TiGeSi2N4O2 in P1, No. 1 / LDA (remark: doubtful: it includes the strain energy of another functional's geometry) / E_mix (ref. GeSiN2O and TiSiN2O, both Cm) 30.02 meV per atom
PtSnS4 in P2/m, No. 10, ultrathin sheet, layer count 4 / LDA / theoretical bandgap 0.83 eV
TiNiGe in Pnma, (001) surface, 3.5 Å film / SevenNet-l3i5 (machine-learned potential) / γ_surf 1.61 J/m^2
MoW3S4Te2Se2 in Pm, No. 6 / MACE-MPA-0+D3(BJ) (machine-learned potential) / shear modulus (VRH average) 36.84 GPa / Young's modulus (Voigt–Reuss–Hill average) 91.29 GPa / highest phonon frequency at q = 0 for the cell used in the calculation 392.5 cm-1 / Poisson's ratio (Hill) 0.239
PtPdNi2Si3Ge in Pm / LDA (remark: doubtful: it includes the strain energy of another functional's geometry) / formation enthalpy -0.59 eV/atom
ordered Cs0.75Rb0.25F in Pm-3m, No. 221, silver incorporated on the rubidium sublattice (Ag_{Rb}), sublattice concentration 1/4 / optB88-vdW (remark: doubtful: it includes the strain energy of another functional's geometry) / substitutional energy 4.30 eV
(11-20) Ge2SiC surface in R3m, No. 160, film thickness 3.5 Å / PET-OMAD-S (machine-learned potential) / γ_surf 0.83 J/m^2
C54 TiSi2 in Fddd, (100) surface, 4.8 Å film / LDA (remark: doubtful: it includes the strain energy of another functional's geometry) / γ_surf 2.24 J/m^2
AlScO3 in Imma, No. 74 / SevenNet-l3i5 (machine-learned potential) / formation enthalpy -3.19 eV/atom
(11-20) hexagonal close-packed Re surface, film thickness 5.5 Å / PET-OMAD-S (machine-learned potential) / γ_surf 3.39 J/m^2
ordered Sc0.5In0.5N in C2, No. 5 / PBE / formation enthalpy -0.75 eV/atom
B2CSe in R3m, No. 160, ultrathin sheet, 1 layer thick / HSE06@PBE (remark: doubtful) / valence band maximum below the vacuum level 4.67 eV